We ran HSE06 on r2SCAN+rVV10 geometries on antipolar orthorhombic (Pbca) ZrO2 with uncompensated vacancies on 1.56% of the O sites (clamped to the polar phase's (111) plane at -2% biaxial strain, in its own lowest orientation, Zr32O63 cell) (remark: not checked against measurements) and found that its shift of the highest occupied level from its position in the polar Pca2_1 film, using anion alignment is -0.03 eV and its E_CBM − E_CBM(polar Pca21 film), aligned at the anions is -0.04 eV. We ran HSE06 on r2SCAN+rVV10 geometries on Er:HfO2 in the antipolar Pbca phase, 6.25 cation% Er, with compensating V_O on 1.56% of O sites (+2% biaxial strain relative to the polar phase's (111) plane, lowest-energy orientation for this phase, one Hf30Er2O63 SQS cell) (remark: not checked against measurements; 4f levels left out) and found that its shift of the highest occupied level from its position in the polar Pca2_1 film, using anion alignment is -0.09 eV and its E_CBM − E_CBM(polar Pca21 film), aligned at the anions is 0.45 eV. When antipolar orthorhombic (Pbca) HfO2 with Sc on 6.25% of the cation sites and compensating vacancies on 1.56% of the O sites (clamped to the polar phase's (001) plane at +1% biaxial strain, in its own lowest orientation, one quasi-random Hf30Sc2O63 cell) is calculated with HSE06 on r2SCAN+rVV10 geometries (remark: not checked against measurements), the shift of the highest occupied level from its position in the polar Pca2_1 film, using anion alignment is -0.11 eV and the E_CBM − E_CBM(polar Pca21 film), aligned at the anions is 0.00 eV. When gadolinium-doped HfO2, monoclinic P21/c polymorph, 6.25% cation-site substitution, 1.56% of O sites vacant as compensation (-1% biaxial strain relative to the polar phase's (001) plane, lowest-energy orientation for this phase, one Hf30Gd2O63 SQS cell) is calculated with HSE06 on r2SCAN+rVV10 geometries (remark: not checked against measurements; 4f levels left out), the shift of the highest occupied level from its position in the polar Pca2_1 film, using anion alignment is -0.07 eV and the E_CBM − E_CBM(polar Pca21 film), aligned at the anions is 0.47 eV. When polar orthorhombic (Pca21) HfO2 with N on 3.12% of the anion sites and compensating vacancies on 1.56% of the O sites (clamped to the polar phase's (111) plane at 0% biaxial strain, in its own lowest orientation, Hf32O61N2 cell) is calculated with HSE06 on r2SCAN+rVV10 geometries (remark: not checked against measurements), the shift of the highest occupied level from its position in the polar Pca2_1 film, using anion alignment is 0.00 eV and the E_CBM − E_CBM(polar Pca21 film), aligned at the anions is 0.00 eV. We ran HSE06 on r2SCAN+rVV10 geometries on monoclinic (P21/c) HfO2 with Be on 3.12% of the cation sites and compensating vacancies on 1.56% of the O sites (clamped to the polar phase's (111) plane at 0% biaxial strain, in its own lowest orientation, one quasi-random Hf31BeO63 cell) (remark: not checked against measurements; the monoclinic phase is strongly distorted) and found that its shift of the highest occupied level from its position in the polar Pca2_1 film, using anion alignment is -0.07 eV and its E_CBM − E_CBM(polar Pca21 film), aligned at the anions is 0.26 eV. We ran HSE06 on r2SCAN+rVV10 geometries on antipolar orthorhombic (Pbca) Hf0.5Zr0.5O2 with Be on 3.12% of the cation sites and compensating vacancies on 1.56% of the O sites (clamped to the polar phase's (111) plane at -2% biaxial strain, in its own lowest orientation, one quasi-random Zr16Hf15BeO63 cell) (remark: not checked against measurements) and found that its shift of the highest occupied level from its position in the polar Pca2_1 film, using anion alignment is 0.04 eV and its E_CBM − E_CBM(polar Pca21 film), aligned at the anions is 0.02 eV. When polar orthorhombic (Pca21) Hf0.5Zr0.5O2 (clamped to the polar phase's (101) plane at +1% biaxial strain, in its own lowest orientation, one quasi-random Hf16Zr16O64 cell) is calculated with HSE06 on r2SCAN+rVV10 geometries (remark: not checked against measurements), the shift of the highest occupied level from its position in the polar Pca2_1 film, using anion alignment is -0.02 eV and the E_CBM − E_CBM(polar Pca21 film), aligned at the anions is -0.03 eV. We ran HSE06 on r2SCAN+rVV10 geometries on antiferroelectric orthorhombic (Pbca) ZrO2 doped with nitrogen at 3.12% of the anion sites and compensated by vacancies at 1.56% of the oxygen sites (Zr32O61N2 supercell in its lowest-energy orientation, clamped to the -2% biaxially strained (111) plane of the polar phase) (remark: not checked against measurements) and found that its shift of the highest occupied level from its position in the polar Pca2_1 film, using anion alignment is 0.07 eV and its E_CBM − E_CBM(polar Pca21 film), aligned at the anions is -0.20 eV. When tetragonal (P42/nmc) HfO2 with Ce on 12.5% of the cation sites (clamped to the polar phase's (111) plane at 0% biaxial strain, in its own lowest orientation, one quasi-random Hf28Ce4O64 cell) is calculated with HSE06 on r2SCAN+rVV10 geometries (remark: not checked against measurements; the tetragonal cell is distorted, and is tetragonal only on average), the shift of the highest occupied level from its position in the polar Pca2_1 film, using anion alignment is -0.04 eV and the E_CBM − E_CBM(polar Pca21 film), aligned at the anions is -0.10 eV. We ran HSE06 on r2SCAN+rVV10 geometries on Ti-doped tetragonal HfO2 (P42/nmc) with 12.5% of the cation sites substituted (+2% biaxial strain relative to the polar phase's (001) plane, lowest-energy orientation for this phase, one Hf28Ti4O64 SQS cell) (remark: not checked against measurements; the tetragonal cell is distorted, and is tetragonal only on average) and found that its shift of the highest occupied level from its position in the polar Pca2_1 film, using anion alignment is -0.07 eV and its E_CBM − E_CBM(polar Pca21 film), aligned at the anions is 0.31 eV. When P21/c Hf0.5Zr0.5O2 with N substituting on 3.12% of anion sites, charge-balanced by O vacancies at 1.56% site concentration (-2% biaxial strain relative to the polar phase's (001) plane, lowest-energy orientation for this phase, one Hf16Zr16O61N2 SQS cell) is calculated with HSE06 on r2SCAN+rVV10 geometries (remark: not checked against measurements), the shift of the highest occupied level from its position in the polar Pca2_1 film, using anion alignment is 0.04 eV and the E_CBM − E_CBM(polar Pca21 film), aligned at the anions is 0.19 eV.